Calculated properties

Calculations on V2RuHg (P4/nmm, no. 129) with DFT-r2SCAN yield a ΔHf of -0.1 eV atom⁻¹.